Computed values

When MgAu₃ in No. 139 (+2% strain applied along the [001] axis) is calculated with HSE06, the theoretical band gap is 0.00 eV.

We ran PBEsol on Mn₂Co₅ in No. 12 (fixed Co₅Pd₂ cell) and found that its theoretical band gap is 0.00 eV.

When Cu₂SrO₂ in No. 141 is calculated with evGW0@r2SCAN, the theoretical band gap is 2.71 eV. Experimentally, it has a band gap of 3.2 eV (p-type).

When TiNb4C4 in I4/m (-2% uniaxial strain along [110]) is calculated with HSE03, the theoretical band gap is 0.00 eV.

When HgHf₂C in No. 63 is calculated with PBEsol, the theoretical band gap is 0.00 eV.

We ran PBE0 on C₅₄H₅₈Ge₂ in No. 2 and found that its theoretical band gap is 1.67 eV.

When ZrSc2Pt3Hg3 in Amm2 is calculated with r2SCAN+D3(BJ), the theoretical band gap is 0.00 eV.

When SnHfZrSe₆ in No. 156 is calculated with HSE12, the theoretical band gap is 1.19 eV.

We ran HSE06+SOC on Ge₈H₂₄N₆NiO₄ in No. 2 and found that its theoretical band gap is 3.71 eV.

When PbCaSrBaSe₄ in No. 2 (ordered P1̄ structure) is calculated with PBEsol (remark: doubtful: it relaxed to a cell whose proportions differ from the given one's by over 8%), the theoretical band gap is 1.91 eV.

When Ru₂Ge₃ in No. 15 is calculated with PBEsol (remark: doubtful: it relaxed to a cell whose proportions differ from the given one's by over 8%), the theoretical band gap is 0.09 eV. As measured, Ru2Ge3 (high-temperature, P-4c2) has a band gap of 0.34 eV (thermal gap).

We ran LDA on SnO in P-62m and found that its theoretical band gap is 0.00 eV. Experimentally, SnO (P4/nmm) has a band gap of 0.7 eV (indirect, optical absorption).

We ran MS2 on Ag3In2 in P-3m1 and found that its theoretical band gap is 0.00 eV.

When WO3 in Pbcn (+3.6% uniaxial strain along [001]) is calculated with PBEsol, the theoretical band gap is 1.35 eV. In the lab, WO3 (P21/c) shows a band gap of 2.6 eV (n-type).

We ran GW (G₀W₀@r2SCAN) on C18H10S4 in P-1 (at 8 GPa) and found that its theoretical band gap is 1.19 eV.

We ran HSE06 on ordered Mg₀.₂₅Cd₀.₂₅Hg₀.₅Se in No. 156 and found that its theoretical band gap is 0.59 eV.

We ran LDA on Al₂In₃B₃P₈ in No. 16 (+1% equibiaxial strain in (010)) and found that its theoretical band gap is 0.57 eV.

We ran HSE06 on Cu2TeS in Cmc21 and found that its theoretical band gap is 0.00 eV.

When Sn₄CuPt₃Ba₂ in No. 115 (at p = 1 GPa) is calculated with HSE06, the theoretical band gap is 0.00 eV.

When CoRuNb in No. 194 is calculated with AM05, the theoretical band gap is 0.00 eV.

We ran PBEsol on Cu₄Y₃Ge₄ in No. 71 (+1.5% strain applied along the [001] axis) and found that its theoretical band gap is 0.00 eV.

When Cu₅MnAs in No. 123 (at p = 5 GPa) is calculated with SCAN+rVV10, the theoretical band gap is 0.00 eV.

When NiB2SiO6 in R-3 is calculated with GAM, the theoretical band gap is 1.26 eV.

When Kr (krypton) in No. 229 (at p = 2 GPa) is calculated with MGGAC, the theoretical band gap is 9.39 eV. In the lab, Kr (solid, Fm-3m) at ambient pressure shows a band gap of 11.6 eV (single crystal).